DFT results

Co2MnFeS4 (space group I-4) by r2SCAN meta-GGA -> shear modulus 26 GPa, Young's modulus 68 GPa
Ca2HfO4 (space group Pbam), (111) surface by r2SCAN meta-GGA (remark: on (111), next to Ca and O) -> barrier to splitting gaseous H2 in r2SCAN 0.06 eV, barrier to splitting adsorbed H2 in r2SCAN 0.21 eV, transition-state energy for splitting H2 in r2SCAN 0.06 eV, energy of H2's fragments side by side in r2SCAN -0.21 eV
BeAlAsTe (space group Pca2_1, no. 29) by HSE06 hybrid DFT -> formation energy -0.54 eV/atom
molybdenum oxide MoO3 (space group P2_13, no. 198) by r2SCAN meta-GGA -> bulk modulus 69 GPa
Cu2MgSiSe3S (space group Pmn2_1, no. 31) by r2SCAN+rVV10 -> shear modulus 26 GPa, Young's modulus 70 GPa
zinc tantalum niobium oxide ZnTaNbO6 (space group Cm, no. 8) by HSE06 hybrid DFT -> calculated band gap 4.13 eV
Zr3H5 (space group C2/m), (001) surface, another cut by r2SCAN meta-GGA -> surface energy 1.72 J/m2
aluminum silicide Al8Si (space group I4/mmm, no. 139) by r2SCAN meta-GGA -> formation energy 0.06 eV/atom
aluminum tungsten oxide Al2WO6 (space group Pbcn, no. 60) by DD-r2SCANH with spin-orbit coupling -> excess of the least direct gap over the band gap by DD-r2SCANH 0.02 eV
TiO2 (space group Pbcn) by HSE06 hybrid DFT -> calculated least direct gap 3.70 eV [experiment: TiO2 (anatase, I41/amd): smallest direct gap 3.5 eV]
LiAlC (space group R-3m) by r2SCAN+rVV10 -> calculated least direct gap 0.64 eV
Ga2Nb3O8 (space group Cm) by r2SCAN meta-GGA -> formation energy -2.35 eV/atom